Rb3TeSe in P-6; r²SCAN+rVV10; distance to the next valence band 0.00 eV
copper silver selenide (AgCuSe) in Cmcm; r2SCAN meta-GGA; r2SCAN gap without the coupling 0.14 eV
C11H19Cl2NO3RuS2 in P-1; r²SCAN+rVV10 shifted to the HSE06 gap; computed onset above band gap 0.08 eV; onset of direct absorption at 10 per μm 2.39 eV; direct absorption at 589 nm 0.00 per μm; efficiency of an ideal solar cell 0.5 μm thick by direct absorption 9.5 %
Mn2Fe4Al2C in P4/mmm; r2SCAN meta-GGA; colour CIELAB (L*) 78; colour CIELAB (a*) 1; colour CIELAB (b*) 6; colour CIELAB (C*) 7
La4Sb3N2 in C2/m; r²SCAN+rVV10; absorption of a small sphere in water (400 to 700 nm) 10 μm²/μm³; absorption of a small sphere in water (700 to 1350 nm) 6.4 μm²/μm³
MgNiPt2 in I4/mmm; r2SCAN meta-GGA; field gradient Vzz (Mg) -0.77 ×10²¹ V/m²; field gradient's asymmetry (Mg) 0.00; quadrupole coupling size (Mg) 3.72 MHz; highest NQR line (Mg) 1.12 MHz; field gradient Vzz (Ni) 8.00 ×10²¹ V/m²; field gradient's asymmetry (Ni) 0.00
SrAgCrF6 in P2_1/c; r²SCAN+U; electrons per atom (filled shells, Ag 4d) 9.9; band centre from the valence band top (filled shells, Ag 4d) -0.69 eV; electrons per atom (filled shells, Cr 3d) 3.9; band centre from the valence band top (filled shells, Cr 3d) -2.41 eV; electrons per atom (filled shells, F 2p) 5.7; band centre from the valence band top (filled shells, F 2p) -4.00 eV
SrYAgTe3 in P2_1/m; HSE06 hybrid DFT; computed least direct gap 1.29 eV; computed band gap with spin-orbit coupling 1.04 eV; computed least direct gap with spin-orbit coupling 1.11 eV